MgZnSnO4 (Imma), +1% biaxial strain in the (001) plane
functional: PBEsol
longest distance from Zn to its first shell of neighbours: 2.160 Å
strain normal to the (001) plane: -1.293 %

Ag3Zn3Ge2 (Pmm2, no. 25), +1.6% biaxial strain parallel to (001)
functional: r²SCAN
longest distance from Zn to its first shell of neighbours: 2.982 Å
strain normal to the (001) plane: -2.250 %

Mg2ZnHgSTe3 (Pmm2, no. 25), +0.5% biaxial strain parallel to (001)
functional: r²SCAN
longest distance from Zn to its first shell of neighbours: 2.636 Å
strain normal to the (001) plane: -0.706 %

γ-Zn3P2O8, uniaxially strained by +2% along [010]
functional: PBEsol
longest distance from Zn to its first shell of neighbours: 2.273 Å
mean transverse strain: -0.673 %

zinc metasilicate (Imm2, no. 44), uniaxially strained by -2% along [010]
functional: PBE
longest distance from Zn to its first shell of neighbours: 2.044 Å
mean transverse strain: 0.365 %

MgZn2O3 (Cm, no. 8), uniaxially strained by +1% along [010]
functional: PBE
longest distance from Zn to its first shell of neighbours: 2.024 Å
mean transverse strain: -0.356 %

Mg5ZnO6 (C2/m), -2.4% uniaxial strain along [100]
functional: PBEsol
longest distance from Zn to its first shell of neighbours: 2.152 Å
mean transverse strain: 0.656 %

Ni5AuZn6 (Pmmm), +3% biaxial strain in the (100) plane
functional: PBEsol
longest distance from Zn to its first shell of neighbours: 2.982 Å
strain normal to the (100) plane: -4.701 %